r²SCAN with spin–orbit coupling gives NaSbO2F2 (P21/c, monoclinic) a VB spin splitting of 0.00 meV, a VB spin-splitting coefficient α of 0.00 eV Å, a conduction-band spin splitting of 0.00 meV and a SOC-induced spin-splitting parameter α (conduction band) of 0.00 eV Å.
r²SCAN shifted to the HSE06 gap gives high-temperature clinoenstatite (MgSiO3) (C2/c, monoclinic) an E_onset (direct absorption, α = 1/μm) of 7.09 eV, a calculated E_onset − Eg of 0.51 eV, an E_onset (direct absorption, α = 10/μm) of 8.20 eV, a linear absorption coefficient (direct transitions, 589 nm) of 0.00 per μm and a η_max of an ideal 0.5 μm thick solar cell (direct transitions only) of 0.0 %.
r2SCAN gives tetragonal Cu3YBa2O6 a bulk modulus divided by modulus of rigidity of 2.22, a P-wave velocity VP of 5.25 km/s, a vt of 2.78 km/s, a Debye sound velocity vD of 3.11 km/s, a Debye temp. of 379 K and a minimum lattice thermal conductivity κ_min of 1.0 W/m-K.
r²SCAN+rVV10 predicts that Rb2LiCmBr6 (Fm-3m, cubic) has an electron DOS effective mass of 17 m_e, an effective density of states in the conduction band at 300 K of 1.7e+21 cm^-3, a separation between the lowest conduction band and the next one of the same spin of 0.12 eV, an energy of the opposite-spin conduction band minimum above the CBM of 0.96 eV, an effective hole mass of 1.7 m_e and a hole DOS effective mass of 7.8 m_e.
r²SCAN+U predicts that Sr2BiNiO6 (P21/c) has a bismuth 6s occupation number per atom of 1.0, an occupied Bi 6s band centre relative to EF of -9.37 eV, a bismuth 6p occupation number per atom of 1.1, an occupied Bi 6p band centre relative to EF of -4.52 eV, a nickel 3d occupation number per atom of 8.0 and an occupied Ni 3d band centre relative to EF of -3.60 eV.
r²SCAN+rVV10 shifted to the HSE06 gap predicts that BaSrPI (R3m) has an index of refraction at 589 nm for light polarized perpendicular to the c-axis of 2.72 and a c-axis refractive index at 589 nm of 2.61.
HSE06 predicts that Fe3As2O16 (P1, triclinic) has a calculated direct gap Eg^dir of 3.38 eV.
r2SCAN predicts that Mo2W6V3 (C2/m, monoclinic) has an elastic modulus c44 of 132 GPa, an elastic modulus c55 of 135 GPa, an elastic modulus c66 of 120 GPa, an elastic modulus c15 of 19.4 GPa, an elastic modulus c25 of -24.5 GPa and an elastic modulus c35 of 5.9 GPa.
r2SCAN predicts that monoclinic AlLi3F6 has a hole effective mass along the c axis of 16 m_e.
r²SCAN+rVV10 predicts that PuNaFr2Cl6 (Fm-3m, cubic) has a magnetization M of 0.00 μ_B/atom.
r2SCAN predicts that HgNa2S2 (Pbca, orthorhombic) has an E_f of -0.93 eV atom⁻¹.
r²SCAN+U gives Pt2PdCoO6 (Cmmm, orthorhombic) an energy above hull (E_hull) of 0.0 meV/atom, a density of 9.74 g/cm³ and a formation energy per atom including spin-orbit coupling of -0.900 eV atom⁻¹.
r2SCAN predicts that alpha-CuAgPO4 has a band gap pressure coefficient of 7.9 meV/GPa, a calculated derivative of the band gap with respect to ln V of -0.49 eV, a calculated slope of the minimum direct gap vs. ln(V/V0) of -0.50 eV, a logarithmic volume derivative of the magnetic moment of 0.07 and a bulk modulus (K) of 62.3 GPa.
r2SCAN predicts that La5YMg6 (Cmmm) has a calculated band-gap energy of 0.00 eV.
r2SCAN gives Al5Ti3 (Cmmm, orthorhombic) an atomic volume of 15.9 Å³ per atom.
r2SCAN predicts that PuInCuS3 (Cmcm, orthorhombic) has a mh* along b of 0.86 m_e, a hole eff. mass (a direction) of 1.7 m_e and a hole effective mass along the c axis of 2.0 m_e.